First-principles data

| Compound | Symmetry | System | Method | Remark | Result | experiment |
|---|---|---|---|---|---|---|
| Ta2Nb2C3 | No. 8 | - | r2SCAN meta-GGA | - | calculated band gap Eg 0.0 eV | - |
| SnPb2SiCGe3 | Amm2 | - | PET-OMat-S (machine-learned potential) | - | formation energy from the elements 0.5 eV per atom | - |
| NbPS (001) | No. 71 | film thickness 18.0 Å | MACE-MPA-0 (machine-learned potential) | - | surface formation energy 1.5 J m⁻² | - |
| InGa3Se2S2 | No. 156 | As(S) center (next to 3 Ga), sublattice concentration 1/8 | PBE+D3(BJ) | doubtful: the moment doesn't fit the electron count, so bands are partly filled on this k-mesh | total magnetic moment per cell 0.556 Bohr magnetons; largest on-site spin moment 0.069 Bohr magnetons | - |
| TaMoN2 | - | thin film exposing the (10-10) face, ~8 Å thick, outermost N replaced by As | DFT (PBE) | - | work function 4.8 eV | - |
| AlInGa2P3As | No. 6 | - | HSE06 hybrid DFT | - | calculated largest spacing between adjacent energy levels near the Fermi level 1.817 eV; calculated energy gap between occupied and unoccupied states 1.817 eV | - |
| CaMn2P2 (11-20) | No. 164 | film thickness 7.5 Å | PET-OMat-S (machine-learned potential) | - | surface formation energy 1.1 J m⁻² | - |
| ScAuGe | No. 186 | - | DFT (PBE) | doubtful | N(E) within ~0.4 eV of EF 0.233 states/eV per atom | - |
| SnGeO4 | Cmmm | (010) surface, 6.6 Å film | r2SCAN meta-GGA | doubtful: it includes the strain energy of another functional's geometry | surface formation energy 1.2 J m⁻² | - |
| CdMgS2 | No. 156 | Ag(Cd) center, sublattice concentration 1/9 | DFT (PBEsol) | - | lattice parameter a 4.056 angstrom; length of lattice vector c 6.604 angstrom; average distance from the dopant site to its 4 nearest neighbors 2.477 angstrom; atomic volume change ΔΩ/Ω0 -0.604 % | - |
| W4Cr | No. 166 | - | PET-OMat-S (machine-learned potential) | - | formation energy from the elements 0.1 eV per atom | - |
| FeSb2 | No. 140 | Sb(Fe) (q = 0) center, 24-atom supercell | DFT (PBEsol) | - | N(E) within ~0.4 eV of EF 0.786 states/eV per atom; spin polarization near EF -4.19 %; total magnetic moment per cell 3.235 Bohr magnetons; largest on-site spin moment 1.790 Bohr magnetons | - |
| Cu2WS2Se2 | P2 | - | PBE+D3(BJ) | - | volume per atom 22 Å3/atom | - |
| SrAg2AlSb | No. 107 | - | DFT-LDA | - | wavenumber of the lowest-lying optical phonon at the Brillouin zone centre (negative if imaginary) 54.17 cm^-1 | - |
| hcp Cu | P63/mmc | (0001) surface, 6.2 Å film | DFT (PBE) | doubtful | N(E) within ~0.2 eV of EF 0.356 states/eV per atom | - |
| 1T-PtSSe | - | Vac(Pt) (q = 0) center, 27-atom supercell | PBE+D3(BJ) | doubtful | N(E) within ~0.4 eV of EF 0.261 states/eV per atom | - |
| Hf3ZrO8 | No. 121 | Y(Hf) center (site 2 of 2), sublattice concentration 1/12 | DFT (PBE) | - | lattice parameter a 5.113 angstrom; length of lattice vector c 10.49 angstrom; average distance from the dopant site to its 4 nearest neighbors 2.253 angstrom; atomic volume change ΔΩ/Ω0 1.133 % | - |
| ZrTiSi4 | No. 22 | Vac(Si) (q = 0) center (next to 9 Si, 3 Ti and 2 Zr), 36-atom supercell, elemental reference states | MACE-MPA-0 (machine-learned potential) | doubtful | E_f 1.6 eV | - |
| CaC2 (001) | No. 139 | film thickness 9.5 Å | PET-OMat-S (machine-learned potential) | - | surface formation energy 0.7 J m⁻² | - |
| NiZn | - | thin film exposing the (110) face, ~8 Å thick, outermost Zn replaced by Pt | BLYP | - | work function 5.1 eV | - |
| MoS3 | No. 130 | - | TPSS | doubtful: it includes the strain energy of another functional's geometry | formation energy from the elements -0.3 eV per atom | MoS3 (phase not stated): formation enthalpy -256.1 kJ/mol (298 K) |
| PbO | Pmn21 | sheet, 3 layers | r²SCAN+D3(BJ) | doubtful: the k-points may have missed a band edge, or a crossing of bands | electron affinity 2.5 eV | - |
| PbSiC2 | R3m | - | DFT (PBEsol) | - | volume per atom 14 Å3/atom | - |
| CuCoAl2 | P4/mmm | (110) surface, 8.0 Å film | RPBE | - | work function 4.6 eV | - |